DFT results

[HSE06] RuAuZn₂ (P4/mmm): volume = 14.4 Å³/atom
[rVV10] Hf5Mo (Cmmm): density of states within about 0.2 eV of the Fermi level = 1.056 states/eV per atom